DFT results

r²SCANh gives gamma-Ni2SiO4 (ε_[111] = -1%, uniaxial) a net magnetic moment μ of 0.57 μB per atom. DFT (PBEsol) predicts that ScNi6Bi [#123] has a theoretical bandgap energy of 0.00 eV. GAM gives GaBiTe2 [#166] an enthalpy of formation of -0.16 eV per atom. rVV10 predicts that C4H5BrClN3 [P-1] (at 1 GPa) (remark: without LO-TO splitting) has a maximum zone-center phonon frequency (no LO-TO splitting) of 3395 cm⁻¹. MACE-MPA-0 (machine-learned potential) predicts that Ba2Y2O5 [#12] has a volume per atom of 18.0 Å³ per atom. DFT (PBEsol) gives Ti2Ag3 [#139] a net magnetic moment μ of 0.26 μB per atom. HSE06 hybrid DFT gives Pb2WTiO6 [C2/m] an elastic Debye temperature θ_D of 265.9 K. GW (G₀W₀@r²SCAN) predicts that Hf3GeO8 [#65] has a theoretical lowest direct bandgap of 2.784 eV. HLE17 predicts that BaSn2Te3 [P-3m1] has an electron band mass of 0.35 m_0. PET-OMat-S (machine-learned potential) gives Zr2BP [#63] a compression modulus of 128 GPa. DFT (PBEsol) gives Ag2BiScSe4 [Amm2] a theoretical density of 6.122 g/cm^3, a mean NN distance of 2.590 angstrom, a lattice parameter along the a axis of 4.209 angstrom, a b lattice parameter of 9.485 angstrom, a lattice constant c of 10.67 angstrom and a mean bond length between the Ag site and its 4 nearest neighbours of 2.632 angstrom. rVV10 gives C20H12F2N4O4 [#9] a lowest optical-branch frequency at the BZ center (negative for an imaginary mode) of 25.02 cm⁻¹.